Computed values

rev-vdW-DF2 gives CH3C(C)CC(CH)CH2 on Ru(10-15) a nearest-neighbour C_ads–Ru_surf distance of 1.99 angstrom and a d_max(C-C) within the adsorbate of 1.50 angstrom.